r²SCAN with semicore states gives an O atom (bonded to 2 Ga and 1 Zn at 1.85 to 2.02 Å) in a-InGaZnO4 (low density, 5.53 g/cc) (defect-free, melt-quenched sample 2) (remark: such values missed their lab check; a learned potential made the glass; the sign means little, as η is near 1) a quadrupole coupling C_Q of ¹⁷O of 5.49 MHz.